Computed values

double perovskite TaScBa2O6, P4/mmm order with 100% unlike pairs by HSEsol (remark: doubtful: it includes the strain energy of another functional's geometry) => energy relative to the Pmm2 order -65.30 meV/atom
ordered AlP0.8As0.2 (I-4, no. 82), -3% biaxial strain in the (001) plane, other dimensions held by r2SCAN meta-GGA => hole mass (harmonic mean over directions) 0.358 m_e, energy relative to the unstrained cell 25.24 meV/atom, mean in-plane stress, positive in tension -6.713 GPa